{"compound": "Al2 N2 Ti3 V1", "space_group": "P-3m1", "method": "hybrid DFT (HSE06)", "theoretical band gap [eV]": 0.0}
{"compound": "Ag1 Cd1 Ga1 Se1 Te2", "space_group": "Cc", "system": "+3% biaxial strain in the (100) plane, other dimensions held", "method": "PBEsol0", "theoretical band gap [eV]": 1.4}
{"compound": "Al1 In2 N3", "space_group": "P3m1", "system": "+0.5% uniaxial strain along [0001]", "method": "DFT (r2SCAN)", "volume [Å³/atom]": 14}
{"compound": "Ba1 Ca1 O4 Sn1", "space_group": "Cmc2_1", "system": "on the lattice of BaSrSnO4", "method": "r2SCAN0", "theoretical smallest direct gap [eV]": 5.380}
{"compound": "Ba2 Fe1 Nb1 O6", "space_group": "P4/mmm", "system": "started as Cm", "method": "DFT (PBEsol)", "formation energy [eV/atom]": -2.6}
{"compound": "KNbO3", "space_group": "Pm-3m", "system": "at 16 GPa", "method": "hybrid DFT (HSE06)", "theoretical band gap [eV]": 3.0}
{"compound": "Mg2CdSe3", "space_group": "C2/m", "method": "DFT (r2SCAN)", "volume [Å³/atom]": 21}
{"compound": "AgCd2AlSe4", "space_group": "Cm", "system": "+3% uniaxial strain along [100]", "method": "PET-OMat-S (machine-learned potential)", "energy relative to the unstrained cell [meV/atom]": 3.319, "uniaxial stress, positive in tension [GPa]": 1.305}